Relaxed structures from a DFT study of these cases:
- a Si vacancy with added 3 H near the interface of HfO2 on Si(001)
- a Si vacancy near the interface of HfO2 on Si(001)

They can include metastable forms and reference structures, such as a clean host or a free molecule. Learned potentials proposed many of the starting structures, and made any amorphous part.

A periodic cell (H7Hf39O90Si103, net moment 1 μB), relaxed in r2SCAN:
239
Lattice="10.8885 0 0 0 10.8885 0 -0.3885 -0.5417 31.6355" pbc="T T T"
O 1.325 9.331 0.153
O 1.188 4.128 0.264
Si 7.636 8.363 0.37
Si 0.159 10.465 0.395
Si 5.357 10.694 0.417
Si 2.406 3.056 0.525
Si 10.87 5.172 0.645
Si 7.445 3.162 0.721
Si 5.826 4.957 0.714
Si 2.391 8.202 0.672
Si 1.238 1.297 1.665
Si 9.324 9.458 1.678
Si 6.537 1.318 1.825
Si 9.303 4.006 1.912
Si 3.972 4.087 1.912
Si 6.695 6.776 1.884
Si 3.927 9.481 1.865
Si 1.143 6.728 1.956
Si 8.012 -0.041 3.093
Si 10.726 2.583 3.131
Si 2.55 -0.004 3.161
Si 5.281 8.105 3.214
Si 10.626 8.132 3.183
Si 5.215 2.636 3.26
Si 2.586 5.422 3.258
Si 8.05 5.451 3.281
Si 9.353 1.281 4.523
Si 1.19 3.996 4.515
Si 6.621 4.04 4.55
Si 1.153 9.502 4.5
Si 6.666 9.496 4.512
Si 3.876 1.296 4.609
Si 3.91 6.785 4.607
Si 9.383 6.785 4.638
Si 5.291 -0.061 5.9
Si 10.696 -0.06 5.905
Si 2.526 2.675 5.934
Si 7.995 2.664 5.88
Si 5.266 5.391 5.931
Si 10.756 5.379 5.912
Si 2.514 8.149 5.9
Si 7.987 8.147 5.929
Si 9.353 4.028 7.234
Si 3.908 9.481 7.248
Si 1.163 1.308 7.263
Si 6.639 1.308 7.273
Si 3.898 4.035 7.298
Si 1.2 6.757 7.29
Si 6.632 6.766 7.265
Si 9.351 9.483 7.301
Si 2.55 -0.045 8.596
Si 5.274 2.667 8.641
Si 10.694 2.676 8.601
Si 8.01 5.401 8.594
Si 5.251 8.107 8.606
Si 7.988 -0.048 8.662
Si 2.551 5.403 8.67
Si 10.709 8.109 8.651
Si 3.877 1.306 9.985
Si 9.37 1.333 9.993
Si 1.137 4.029 9.984
Si 6.657 4.059 9.962
Si 9.346 6.731 10.005
Si 3.935 6.767 10.015
Si 1.216 9.485 9.973
Si 6.593 9.453 9.986
Si 5.214 -0.08 11.336
Si -0.127 -0.027 11.326
Si 2.485 2.66 11.325
Si 8.034 2.737 11.327
Si 7.937 8.06 11.342
Si 5.308 5.391 11.352
Si 10.711 5.39 11.393
Si 2.563 8.135 11.355
Si 6.677 1.285 12.534
Si 3.828 4.075 12.608
Si 9.386 9.433 12.56
Si 1.243 6.749 12.712
Si 1.19 1.317 12.783
Si 9.363 4.044 12.801
Si 6.62 6.708 12.806
Si 3.888 9.467 12.78
H 4.557 3.133 13.477
H 5.944 1.979 13.616
Si 8.046 -0.038 13.792
Si 10.706 8.118 13.945
Si 2.639 5.416 14.091
Si 5.225 8.075 14.139
Si 2.544 -0.041 14.178
Si -0.121 2.715 14.174
Si 8.008 5.373 14.216
H 5.623 3.501 14.933
Si 6.686 9.583 15.153
Si 9.232 1.301 15.282
Si 9.479 6.769 15.406
Si 1.116 9.409 15.408
Si 1.323 4.089 15.519
Si 3.93 6.721 15.635
Si 3.818 1.148 15.754
Si 6.684 4.131 15.767
Si 8.118 8.336 16.447
Si 10.333 10.603 16.553
Si 0.343 5.866 16.72
Si 1.99 7.623 16.651
Si 5.558 -0.05 16.777
Si 7.693 2.268 16.8
Si 2.933 2.998 16.919
Si 5.175 5.266 17.166
O 9.188 9.487 17.201
O 6.622 1.102 17.328
O 7.004 7.631 17.358
O 4.074 4.044 17.567
O 10.604 0.436 18.011
H 8.458 2.739 17.979
O 5.068 9.844 18.005
H 2.186 8.061 18.051
O -0.02 5.424 18.23
O 2.375 2.414 18.348
O 5.692 5.826 18.615
Hf 5.987 8.015 19.062
Hf 9.238 10.246 19.307
O 7.733 8.995 19.418
Hf 1.002 1.42 19.464
O 1.683 10.319 19.539
O 3.907 7.91 19.602
Hf 3.682 10.01 19.717
O 10.572 2.854 19.787
O 8.084 0.907 19.889
O 4.338 1.075 19.924
O 8.57 6.167 19.855
O 5.974 3.042 20.037
Hf 10.108 4.876 19.977
Hf 3.939 3.185 20.208
O 10.131 8.762 20.299
O 2.488 4.58 20.496
Hf 6.831 4.982 20.48
O 5.494 9.746 20.645
O 8.504 3.791 20.667
O 10.492 0.396 20.781
Hf 6.247 0.913 20.781
O 6.528 7.167 20.801
O 2.086 1.981 21.078
O 4.819 5.079 21.087
Hf 3.338 6.633 21.15
Hf 8.401 7.878 21.192
Hf 9.211 2.023 21.387
O 0.349 5.293 21.547
Hf 0.862 9.596 21.48
O 1.521 7.662 21.587
O 2.951 10.088 21.639
O 7.641 9.906 21.894
O 7.31 1.957 22.191
O 4.048 2.891 22.245
Hf 1.665 3.826 22.291
O 9.141 6.359 22.423
O 4.411 7.687 22.351
O 6.908 4.944 22.519
O -0.221 2.842 22.563
O 5.247 0.486 22.655
Hf 3.203 0.883 22.754
O 10.181 8.749 22.844
Hf 5.713 9.116 22.757
O 3.032 5.45 22.946
Hf 0.164 6.781 23.006
Hf 5.013 4.543 23.237
O 1.072 -0.232 23.268
O 7.434 7.983 23.274
O 9.227 0.791 23.402
O 2.044 2.276 23.691
Hf 8.629 9.777 23.73
Hf 7.844 6.026 24.03
Hf 0.213 1.497 24.094
Hf 6.788 1.502 24.102
O 0.864 5.057 24.068
O 5.977 3.256 24.422
O 1.637 7.748 24.352
O 6.685 10.371 24.435
O 3.304 -0.235 24.501
O 5.734 6.01 24.521
O 9.939 6.674 24.847
O 4.976 8.607 24.761
Hf 2.619 6.013 24.96
O 3.668 4.261 25.099
O 8.554 4.432 25.223
Hf 1.662 9.594 25.274
O 0.257 2.877 25.548
O 5.138 1.343 25.605
O 8.87 9.63 25.718
O 0.727 0.415 25.801
O 8.002 1.526 25.773
Hf 10.523 4.82 25.776
O 7.658 7.051 25.86
Hf 4.787 10.285 25.904
Hf 5.681 7.27 26.103
Hf 4.397 3.01 26.406
O 3.667 6.851 26.496
O 1.418 5.677 26.558
Hf 9.415 7.784 26.583
O 0.354 8.724 26.739
O 3.057 9.503 26.793
Hf 7.809 3.299 26.856
O 5.952 4.201 26.902
O 6.236 9.211 27.059
Hf 8.017 -0.124 27.322
O 2.52 2.706 27.342
Hf 0.489 1.84 27.366
O 9.785 3.395 27.366
O 9.902 6.006 27.52
O 4.503 0.331 27.949
O 9.827 0.512 27.872
O 7.103 1.71 28.027
Hf 2.35 6.686 28.131
O 6.124 6.742 28.115
O 8.904 8.912 28.226
O 1.442 0.235 28.556
O 3.689 5.299 28.68
Hf -0.062 9.735 28.692
O 4.743 2.961 28.766
O 7.837 4.333 28.75
Hf 3.129 9.944 28.818
Hf 5.87 4.9 28.884
Hf 10.105 4.638 29.026
O 1.646 8.478 29.01
O 0.545 2.989 29.096
O 6.94 -0.436 29.202
Hf 2.522 3.631 29.154
O 1.215 5.381 29.192
O 4.375 8.438 29.236
Hf 6.36 8.487 29.181
Hf 5.643 1.176 29.285
O 7.485 7.342 30.479
O 10.212 10.246 30.519
O 4.422 -0.043 30.643
O 2.786 2.421 30.73
O 5.358 4.86 30.798
H 7.268 2.288 30.875
O 9.771 5.12 30.919
H 2.656 6.983 31.152
O 6.084 9.001 31.568

A periodic cell (H7Hf39O90Si103, net moment 1 μB), relaxed in r2SCAN:
239
Lattice="10.8885 0 0 0 10.8885 0 -0.3885 -0.5417 31.6355" pbc="T T T"
O 1.319 9.352 0.154
O 1.185 4.146 0.264
Si 7.63 8.377 0.376
Si 0.15 10.484 0.398
Si 5.349 10.704 0.419
Si 2.4 3.072 0.532
Si 10.865 5.189 0.647
Si 7.443 3.182 0.716
Si 5.822 4.974 0.718
Si 2.384 8.221 0.674
Si 1.228 1.315 1.67
Si 9.315 9.477 1.682
Si 6.534 1.334 1.814
Si 9.298 4.026 1.915
Si 3.967 4.106 1.915
Si 6.688 6.794 1.89
Si 3.918 9.498 1.87
Si 1.137 6.747 1.956
Si 8.003 -0.018 3.094
Si 10.719 2.604 3.136
Si 2.541 0.015 3.163
Si 5.273 8.124 3.219
Si 10.62 8.151 3.181
Si 5.216 2.651 3.253
Si 2.581 5.443 3.26
Si 8.046 5.472 3.284
Si 9.343 1.305 4.526
Si 1.184 4.019 4.518
Si 6.618 4.056 4.546
Si 1.143 9.521 4.502
Si 6.655 9.52 4.513
Si 3.874 1.318 4.6
Si 3.901 6.804 4.613
Si 9.378 6.809 4.637
Si 5.277 -0.037 5.901
Si 10.685 -0.04 5.904
Si 2.531 2.696 5.924
Si 7.993 2.694 5.888
Si 5.26 5.401 5.925
Si 10.751 5.407 5.913
Si 2.502 8.169 5.905
Si 7.981 8.173 5.925
Si 1.172 1.324 7.243
Si 9.364 4.056 7.245
Si 6.633 6.776 7.245
Si 6.628 1.336 7.266
Si 3.891 4.056 7.302
Si 1.19 6.78 7.302
Si 3.896 9.5 7.251
Si 9.333 9.513 7.307
Si 2.527 -0.031 8.601
Si 5.265 2.688 8.647
Si 10.736 2.702 8.586
Si 8.015 5.439 8.595
Si 5.246 8.106 8.579
Si 7.966 -0.01 8.661
Si 2.546 5.421 8.681
Si 10.693 8.139 8.657
Si 6.637 4.115 9.949
Si 3.839 1.338 9.982
Si 9.377 1.402 9.96
Si 1.154 4.048 10.012
Si 3.923 6.797 10.011
Si 9.331 6.777 10.027
Si 1.181 9.516 9.994
Si 6.541 9.469 9.965
Si 5.104 -0.099 11.319
Si 10.718 0.016 11.342
H 7.816 0.141 11.291
Si 8.07 2.853 11.29
Si 2.511 2.679 11.385
Si 5.302 5.428 11.358
Si 10.712 5.419 11.396
Si 2.542 8.148 11.355
Si 7.917 8.124 11.361
Si 6.956 1.023 12.164
Si 3.916 4.061 12.634
Si 9.361 9.48 12.629
Si 1.268 6.732 12.721
Si 1.172 1.326 12.8
Si 9.364 4.096 12.817
Si 6.618 6.745 12.806
Si 3.833 9.471 12.809
Si 8.013 0.013 13.918
Si 10.713 8.113 13.947
Si 2.685 5.376 14.105
Si 5.202 8.085 14.142
Si 2.483 -0.059 14.212
Si -0.135 2.74 14.179
Si 8.013 5.424 14.225
H 4.804 1.804 14.619
H 5.656 3.608 14.685
Si 6.646 9.583 15.192
Si 9.225 1.365 15.35
Si 9.481 6.794 15.425
Si 1.075 9.406 15.437
Si 1.315 4.097 15.525
Si 3.887 1.2 15.635
Si 3.91 6.734 15.648
Si 6.636 4.15 15.683
Si 8.1 8.345 16.46
Si 10.304 -0.273 16.574
Si 0.336 5.871 16.729
Si 1.972 7.628 16.669
Si 5.519 -0.046 16.796
Si 7.622 2.311 16.801
Si 2.924 2.976 16.897
Si 5.145 5.256 17.147
O 9.151 9.508 17.217
O 6.578 1.123 17.329
O 6.991 7.627 17.367
O 4.05 4.032 17.557
O 10.593 0.424 18.038
H 8.305 2.864 17.997
O 5.022 9.854 18.021
H 2.186 8.05 18.072
O -0.021 5.412 18.237
O 2.36 2.333 18.294
O 5.692 5.794 18.596
Hf 5.971 8 19.067
Hf 9.224 10.239 19.325
O 7.714 8.989 19.429
Hf 0.998 1.409 19.471
O 3.898 7.894 19.61
O 1.672 10.304 19.56
Hf 3.67 9.997 19.74
O 10.572 2.846 19.795
O 8.077 0.908 19.89
O 4.333 1.062 19.948
O 8.569 6.158 19.861
O 5.973 3.027 20.047
Hf 10.107 4.867 19.983
Hf 3.945 3.172 20.232
O 10.116 8.751 20.313
O 2.484 4.563 20.498
Hf 6.826 4.966 20.477
O 8.502 3.784 20.675
O 5.483 9.727 20.659
O 10.483 0.388 20.795
Hf 6.246 0.891 20.795
O 6.518 7.142 20.79
O 2.086 1.976 21.082
O 4.814 5.065 21.09
Hf 3.331 6.62 21.159
Hf 8.387 7.863 21.193
Hf 9.206 2.017 21.396
Hf 0.851 9.59 21.494
O 0.347 5.288 21.553
O 1.516 7.656 21.595
O 2.944 10.076 21.662
O 7.628 9.914 21.9
O 7.305 1.948 22.198
O 4.049 2.882 22.261
Hf 1.658 3.819 22.297
O 9.138 6.356 22.429
O 4.41 7.673 22.357
O 6.904 4.943 22.521
O -0.227 2.837 22.571
O 5.242 0.476 22.668
Hf 3.197 0.877 22.766
Hf 5.7 9.113 22.772
O 10.178 8.745 22.858
O 3.027 5.439 22.951
Hf 0.159 6.776 23.014
Hf 5.014 4.539 23.246
O 1.065 -0.236 23.28
O 7.423 7.979 23.267
O 9.221 0.786 23.411
O 2.036 2.272 23.696
Hf 8.621 9.772 23.734
Hf 7.84 6.022 24.035
Hf 0.206 1.493 24.105
Hf 6.783 1.498 24.11
O 0.859 5.053 24.074
O 5.986 3.258 24.427
O 1.635 7.743 24.359
O 6.68 10.366 24.448
O 3.297 -0.236 24.512
O 5.73 6.008 24.527
O 4.966 8.606 24.769
O 9.934 6.671 24.853
Hf 2.615 6.007 24.966
O 3.667 4.256 25.107
O 8.549 4.432 25.227
Hf 1.655 9.59 25.283
O 5.13 1.345 25.607
O 0.253 2.876 25.555
O 8.869 9.631 25.721
O 0.724 0.414 25.811
O 7.999 1.525 25.778
Hf 10.519 4.819 25.783
O 7.653 7.057 25.858
Hf 4.781 10.287 25.913
Hf 5.676 7.27 26.11
Hf 4.389 3.007 26.42
O 3.663 6.849 26.5
O 1.413 5.676 26.564
Hf 9.41 7.785 26.587
O 0.35 8.721 26.745
O 3.052 9.501 26.802
Hf 7.802 3.299 26.859
O 5.945 4.202 26.907
O 6.231 9.211 27.064
Hf 8.012 -0.124 27.325
Hf 0.482 1.84 27.375
O 2.513 2.707 27.352
O 9.778 3.395 27.371
O 9.895 6.006 27.524
O 9.82 0.512 27.878
O 4.496 0.335 27.953
O 7.094 1.71 28.028
Hf 2.346 6.689 28.137
O 6.123 6.744 28.12
O 8.899 8.913 28.229
O 1.436 0.236 28.563
O 3.683 5.301 28.684
Hf -0.068 9.736 28.701
O 4.738 2.963 28.775
O 7.831 4.334 28.754
Hf 3.123 9.946 28.828
Hf 5.865 4.902 28.889
Hf 10.098 4.641 29.031
O 1.639 8.48 29.017
O 0.537 2.992 29.102
O 6.934 -0.434 29.206
Hf 2.513 3.635 29.163
O 1.208 5.386 29.196
O 4.367 8.436 29.236
Hf 6.354 8.489 29.188
Hf 5.638 1.178 29.29
O 7.484 7.354 30.486
O 10.2 10.258 30.521
O 4.408 -0.042 30.641
O 2.781 2.429 30.739
O 5.354 4.878 30.802
H 7.269 2.315 30.87
O 9.765 5.133 30.921
H 2.65 7.005 31.153
O 6.073 9.009 31.568

A periodic cell (H7Hf39O90Si103, charge +1), relaxed in r2SCAN:
239
Lattice="10.8885 0 0 0 10.8885 0 -0.3885 -0.5417 31.6355" pbc="T T T"
O 1.305 9.341 0.157
O 1.17 4.138 0.271
Si 7.625 8.376 0.378
Si 0.144 10.479 0.394
Si 5.345 10.704 0.415
Si 2.39 3.071 0.528
Si 10.852 5.186 0.642
Si 7.427 3.174 0.724
Si 5.811 4.97 0.715
Si 2.374 8.213 0.673
Si 1.219 1.312 1.666
Si 9.308 9.475 1.682
Si 6.514 1.332 1.828
Si 9.283 4.023 1.911
Si 3.953 4.105 1.915
Si 6.676 6.791 1.887
Si 3.908 9.496 1.863
Si 1.122 6.743 1.957
Si 7.991 -0.025 3.093
Si 10.705 2.598 3.128
Si 2.531 0.011 3.159
Si 5.259 8.12 3.212
Si 10.605 8.148 3.184
Si 5.191 2.653 3.262
Si 2.563 5.437 3.259
Si 8.029 5.465 3.282
Si 9.332 1.297 4.52
Si 1.166 4.01 4.513
Si 6.601 4.054 4.549
Si 1.134 9.517 4.498
Si 6.644 9.511 4.509
Si 3.849 1.313 4.61
Si 3.889 6.799 4.604
Si 9.362 6.8 4.637
Si 5.27 -0.041 5.894
Si 10.673 -0.043 5.904
Si 2.494 2.689 5.938
Si 7.974 2.68 5.88
Si 5.242 5.404 5.929
Si 10.732 5.394 5.91
Si 2.492 8.164 5.896
Si 7.963 8.163 5.928
Si 9.334 4.041 7.234
Si 3.888 9.5 7.235
Si 1.129 1.323 7.271
Si 6.618 1.324 7.268
Si 3.874 4.047 7.292
Si 1.179 6.769 7.282
Si 6.613 6.774 7.26
Si 9.329 9.497 7.297
Si 2.527 -0.032 8.589
Si 5.25 2.681 8.637
Si 10.654 2.69 8.621
Si 7.988 5.411 8.596
Si 5.23 8.129 8.591
Si 10.685 8.123 8.645
Si 7.963 -0.029 8.662
Si 2.526 5.415 8.662
Si 3.86 1.311 9.974
Si 9.317 1.349 10.018
Si 1.122 4.037 9.983
Si 6.63 4.071 9.961
Si 9.332 6.739 9.999
Si 3.914 6.79 9.987
Si 1.19 9.5 9.959
Si 6.584 9.454 9.975
Si 5.19 -0.085 11.326
Si 10.741 -0.01 11.318
Si 2.481 2.673 11.321
Si 5.288 5.436 11.325
Si 2.531 8.137 11.336
Si 7.928 8.073 11.345
Si 7.955 2.747 11.378
Si 10.686 5.392 11.392
Si 6.615 1.253 12.586
Si 3.845 4.092 12.576
Si 9.393 9.436 12.555
Si 1.236 6.738 12.697
Si 1.175 1.331 12.768
Si 9.337 4.05 12.8
Si 6.613 6.718 12.798
Si 3.879 9.441 12.752
H 4.678 3.187 13.383
Si 8.05 -0.045 13.803
H 5.806 1.748 13.762
Si -0.168 8.124 13.941
Si 2.535 -0.041 14.14
Si 2.646 5.413 14.08
Si 5.212 8.08 14.142
Si -0.144 2.718 14.165
Si 7.996 5.388 14.22
H 5.639 3.499 14.926
Si 6.674 9.588 15.148
Si 9.223 1.306 15.293
Si 9.479 6.784 15.395
Si 1.127 9.411 15.423
Si 1.301 4.1 15.486
Si 3.927 6.719 15.632
Si 3.814 1.108 15.715
Si 6.685 4.141 15.772
Si 8.112 8.341 16.462
Si 10.334 -0.28 16.556
Si 0.34 5.874 16.719
Si 1.997 7.623 16.661
Si 5.551 -0.064 16.794
Si 7.684 2.276 16.811
Si 2.929 3.022 16.866
Si 5.168 5.27 17.168
O 9.187 9.489 17.191
O 6.581 1.125 17.307
O 7.005 7.615 17.356
O 4.051 4.05 17.531
O 10.612 0.424 18.012
H 8.441 2.729 18
O 5.072 9.826 18.005
H 2.201 8.054 18.061
O 2.362 2.29 18.205
O -0.011 5.414 18.22
O 5.678 5.818 18.617
Hf 5.995 7.996 19.082
Hf 9.259 10.235 19.314
O 7.749 8.983 19.412
Hf 1.028 1.411 19.461
O 1.697 10.304 19.539
O 3.916 7.898 19.605
Hf 3.693 10 19.733
O 10.603 2.848 19.776
O 8.107 0.899 19.879
O 4.383 1.059 19.923
O 8.587 6.153 19.851
O 6.017 3.041 20.031
Hf 10.127 4.866 19.982
Hf 4.003 3.169 20.274
O 10.148 8.748 20.301
O 2.526 4.554 20.489
Hf 6.86 4.963 20.499
O 5.511 9.712 20.643
O 8.537 3.781 20.685
O 10.515 0.389 20.775
Hf 6.283 0.856 20.796
O 6.548 7.146 20.803
O 2.131 1.978 21.059
O 4.848 5.06 21.113
Hf 3.355 6.616 21.16
Hf 8.42 7.868 21.193
Hf 9.231 2.007 21.395
O 0.379 5.291 21.539
Hf 0.878 9.586 21.486
O 1.544 7.654 21.591
O 2.97 10.075 21.643
O 7.65 9.916 21.888
O 7.326 1.934 22.192
O 4.102 2.86 22.278
Hf 1.678 3.82 22.289
O 9.164 6.353 22.417
O 4.429 7.671 22.355
O 6.938 4.931 22.532
O -0.198 2.834 22.555
O 5.263 0.449 22.661
Hf 3.219 0.86 22.775
O 10.2 8.746 22.844
Hf 5.726 9.101 22.775
O 3.049 5.43 22.949
Hf 0.184 6.776 23.01
O 1.097 -0.231 23.262
Hf 5.044 4.536 23.265
O 7.458 7.983 23.265
O 9.256 0.783 23.392
O 2.061 2.273 23.681
Hf 8.646 9.775 23.734
Hf 7.87 6.025 24.036
Hf 0.232 1.492 24.098
Hf 6.797 1.496 24.108
O 0.877 5.05 24.064
O 6.03 3.264 24.446
O 1.653 7.739 24.355
O 6.709 10.363 24.447
O 3.314 -0.25 24.51
O 5.756 6.013 24.523
O 9.953 6.672 24.845
O 4.992 8.605 24.765
Hf 2.634 6.002 24.964
O 3.694 4.252 25.106
O 8.572 4.434 25.221
Hf 1.673 9.58 25.289
O 0.277 2.873 25.549
O 5.135 1.342 25.586
O 8.9 9.628 25.716
O 0.74 0.408 25.801
O 8.021 1.521 25.765
Hf 10.539 4.813 25.778
O 7.674 7.056 25.859
Hf 4.8 10.283 25.912
Hf 5.696 7.267 26.112
Hf 4.404 3 26.425
O 3.679 6.848 26.495
O 1.431 5.67 26.558
Hf 9.431 7.78 26.587
Hf 7.813 3.299 26.844
O 0.374 8.712 26.751
O 3.071 9.496 26.8
O 5.955 4.204 26.91
O 6.25 9.209 27.061
Hf 8.031 -0.126 27.317
O 2.528 2.705 27.349
Hf 0.497 1.836 27.37
O 9.79 3.389 27.361
O 9.913 5.999 27.517
O 4.512 0.336 27.944
O 9.837 0.508 27.873
O 7.102 1.706 28.009
Hf 2.357 6.687 28.133
O 6.139 6.742 28.119
O 8.915 8.909 28.225
O 1.45 0.234 28.559
O 7.845 4.328 28.747
O 3.696 5.302 28.68
Hf -0.052 9.733 28.701
O 4.75 2.961 28.775
Hf 3.139 9.947 28.825
Hf 5.88 4.901 28.888
Hf 10.107 4.634 29.023
O 1.658 8.481 29.022
O 0.549 2.99 29.096
O 6.952 -0.433 29.203
Hf 2.525 3.637 29.158
O 1.22 5.383 29.192
O 4.388 8.442 29.237
Hf 6.372 8.49 29.182
Hf 5.655 1.176 29.282
O 7.486 7.352 30.492
O 10.202 10.259 30.518
O 4.416 -0.036 30.637
O 2.78 2.434 30.741
O 5.353 4.871 30.8
H 7.253 2.297 30.88
O 9.763 5.131 30.913
H 2.641 6.991 31.157
O 6.077 9.015 31.577

A periodic cell (H7Hf39O90Si103, charge +1), relaxed in r2SCAN:
239
Lattice="10.8885 0 0 0 10.8885 0 -0.3885 -0.5417 31.6355" pbc="T T T"
O 1.305 9.341 0.157
O 1.17 4.138 0.271
Si 7.625 8.376 0.378
Si 0.144 10.479 0.394
Si 5.345 10.704 0.415
Si 2.39 3.071 0.528
Si 10.852 5.186 0.642
Si 7.428 3.175 0.724
Si 5.812 4.97 0.715
Si 2.374 8.213 0.673
Si 1.22 1.312 1.666
Si 9.308 9.475 1.682
Si 6.515 1.332 1.827
Si 9.283 4.023 1.912
Si 3.953 4.105 1.915
Si 6.676 6.792 1.887
Si 3.908 9.497 1.863
Si 1.122 6.743 1.957
Si 7.991 -0.025 3.093
Si 10.705 2.598 3.128
Si 2.531 0.011 3.159
Si 5.26 8.12 3.212
Si 10.605 8.148 3.184
Si 5.191 2.653 3.262
Si 2.564 5.437 3.259
Si 8.029 5.465 3.282
Si 9.332 1.297 4.52
Si 1.167 4.01 4.513
Si 6.601 4.054 4.549
Si 1.134 9.517 4.498
Si 6.644 9.511 4.509
Si 3.849 1.314 4.61
Si 3.889 6.799 4.605
Si 9.362 6.8 4.637
Si 5.27 -0.042 5.894
Si 10.673 -0.043 5.904
Si 2.495 2.689 5.938
Si 7.974 2.68 5.88
Si 5.242 5.404 5.929
Si 10.732 5.394 5.91
Si 2.492 8.164 5.896
Si 7.963 8.163 5.928
Si 9.334 4.041 7.235
Si 3.887 9.5 7.236
Si 1.129 1.323 7.271
Si 6.618 1.324 7.268
Si 3.874 4.047 7.292
Si 1.179 6.769 7.283
Si 6.613 6.774 7.26
Si 9.329 9.497 7.297
Si 2.526 -0.031 8.589
Si 5.25 2.681 8.638
Si 10.655 2.69 8.621
Si 7.988 5.412 8.596
Si 5.23 8.129 8.591
Si 10.685 8.123 8.645
Si 7.963 -0.029 8.662
Si 2.526 5.415 8.662
Si 3.86 1.311 9.974
Si 9.317 1.349 10.018
Si 1.122 4.037 9.983
Si 6.63 4.071 9.961
Si 9.332 6.739 9.999
Si 3.914 6.79 9.987
Si 1.19 9.501 9.96
Si 6.584 9.454 9.975
Si 5.191 -0.085 11.326
Si 10.741 -0.009 11.318
Si 2.482 2.674 11.322
Si 5.288 5.436 11.326
Si 2.531 8.138 11.336
Si 7.928 8.073 11.345
Si 7.955 2.747 11.377
Si 10.686 5.393 11.392
Si 6.614 1.254 12.585
Si 3.845 4.093 12.578
Si 9.392 9.437 12.555
Si 1.236 6.739 12.698
Si 1.175 1.331 12.769
Si 9.337 4.051 12.801
Si 6.613 6.718 12.799
Si 3.879 9.442 12.752
H 4.677 3.191 13.388
Si 8.049 -0.043 13.802
H 5.804 1.751 13.759
Si -0.168 8.125 13.941
Si 2.535 -0.04 14.14
Si 2.645 5.415 14.08
Si 5.212 8.081 14.142
Si -0.144 2.719 14.165
Si 7.996 5.389 14.221
H 5.642 3.493 14.93
Si 6.673 9.59 15.147
Si 9.223 1.306 15.292
Si 9.479 6.785 15.395
Si 1.127 9.411 15.423
Si 1.301 4.102 15.486
Si 3.927 6.72 15.632
Si 3.812 1.109 15.717
Si 6.687 4.141 15.773
Si 8.111 8.342 16.462
Si 10.334 -0.279 16.556
Si 0.34 5.875 16.72
Si 1.997 7.624 16.661
Si 5.55 -0.063 16.794
Si 7.685 2.276 16.813
Si 2.928 3.024 16.866
Si 5.169 5.271 17.168
O 9.186 9.49 17.191
O 6.581 1.126 17.307
O 7.004 7.617 17.355
O 4.051 4.052 17.53
O 10.612 0.426 18.012
H 8.445 2.726 18.001
O 5.072 9.827 18.005
H 2.2 8.055 18.062
O 2.362 2.293 18.206
O -0.011 5.415 18.221
O 5.679 5.818 18.617
Hf 5.995 7.997 19.081
Hf 9.258 10.236 19.314
O 7.749 8.983 19.412
Hf 1.028 1.411 19.461
O 1.696 10.305 19.538
O 3.916 7.899 19.605
Hf 3.693 10 19.732
O 10.603 2.849 19.776
O 8.106 0.9 19.879
O 4.383 1.059 19.922
O 8.587 6.154 19.851
O 6.016 3.041 20.031
Hf 10.127 4.867 19.982
Hf 4.002 3.17 20.273
O 10.148 8.749 20.3
O 2.525 4.555 20.489
Hf 6.86 4.964 20.499
O 5.511 9.713 20.643
O 8.537 3.782 20.684
O 10.514 0.389 20.775
Hf 6.282 0.858 20.796
O 6.548 7.147 20.803
O 2.13 1.978 21.059
O 4.848 5.06 21.112
Hf 3.354 6.617 21.16
Hf 8.42 7.869 21.193
Hf 9.231 2.008 21.395
O 0.379 5.292 21.539
Hf 0.877 9.587 21.485
O 1.544 7.655 21.591
O 2.97 10.075 21.643
O 7.65 9.916 21.888
O 7.326 1.935 22.192
O 4.101 2.861 22.277
Hf 1.678 3.82 22.289
O 9.163 6.353 22.417
O 4.429 7.672 22.355
O 6.938 4.932 22.532
O -0.199 2.834 22.555
O 5.262 0.451 22.66
Hf 3.218 0.861 22.774
O 10.2 8.747 22.843
Hf 5.726 9.102 22.775
O 3.049 5.431 22.949
Hf 0.183 6.776 23.01
O 1.097 -0.23 23.262
Hf 5.043 4.537 23.265
O 7.458 7.983 23.265
O 9.256 0.784 23.392
O 2.06 2.273 23.682
Hf 8.646 9.776 23.734
Hf 7.869 6.026 24.036
Hf 0.232 1.492 24.098
Hf 6.797 1.497 24.108
O 0.877 5.05 24.065
O 6.028 3.264 24.445
O 1.652 7.739 24.355
O 6.709 10.363 24.446
O 3.314 -0.249 24.509
O 5.756 6.014 24.523
O 9.953 6.672 24.845
O 4.992 8.605 24.765
Hf 2.634 6.002 24.964
O 3.693 4.253 25.106
O 8.571 4.434 25.221
Hf 1.672 9.581 25.289
O 0.276 2.873 25.549
O 5.135 1.342 25.587
O 8.899 9.629 25.716
O 0.74 0.408 25.801
O 8.021 1.521 25.765
Hf 10.538 4.814 25.778
O 7.673 7.057 25.859
Hf 4.799 10.284 25.912
Hf 5.695 7.268 26.112
Hf 4.404 3 26.424
O 3.679 6.849 26.495
O 1.431 5.671 26.558
Hf 9.43 7.78 26.587
Hf 7.813 3.299 26.845
O 0.374 8.713 26.75
O 3.07 9.497 26.8
O 5.955 4.204 26.909
O 6.25 9.209 27.061
Hf 8.031 -0.126 27.317
O 2.528 2.705 27.349
Hf 0.497 1.837 27.37
O 9.79 3.39 27.361
O 9.913 6 27.517
O 4.511 0.336 27.944
O 9.837 0.509 27.873
O 7.102 1.707 28.01
Hf 2.357 6.688 28.133
O 6.139 6.743 28.119
O 8.915 8.91 28.225
O 1.45 0.235 28.559
O 7.844 4.328 28.747
O 3.696 5.302 28.68
Hf -0.053 9.734 28.701
O 4.75 2.961 28.774
Hf 3.138 9.947 28.826
Hf 5.88 4.901 28.888
Hf 10.107 4.635 29.023
O 1.657 8.481 29.022
O 0.549 2.991 29.096
O 6.951 -0.433 29.203
Hf 2.525 3.637 29.158
O 1.22 5.384 29.192
O 4.387 8.441 29.237
Hf 6.371 8.49 29.182
Hf 5.655 1.176 29.282
O 7.485 7.352 30.491
O 10.201 10.26 30.519
O 4.416 -0.037 30.637
O 2.78 2.435 30.741
O 5.354 4.871 30.8
H 7.254 2.298 30.88
O 9.762 5.131 30.913
H 2.641 6.991 31.158
O 6.076 9.015 31.576
